formula & symmetry & system & functional & work function Φ [eV] \\
\hline
SnTi3 & Pm-3m, no. 221 & (221) surface & r2SCAN+rVV10 & 4.0 \\
AgYSb2 & P4/nmm, no. 129 & (111) surface & r²SCAN & 4.3 \\
AlCu2La2 & C2/c, no. 15 & (100) surface & r²SCAN & 2.4 \\
CuAsTe & Pnma, no. 62 & (100) surface & r2SCAN+rVV10 & 4.5 \\
Zr5Si2Sb2 & Cmce, no. 64 & (100) surface & r²SCAN & 4.6 \\
Mo3W2Si3 & Ibam, no. 72 & (121) surface & r²SCAN & 4.5 \\
Li2SrAg2 & I4/mmm & (103) surface & r²SCAN & 3.0 \\
Ni2BaSi2 & I4/mmm, no. 139 & (105) surface, spin-restricted & r²SCAN & 2.9 \\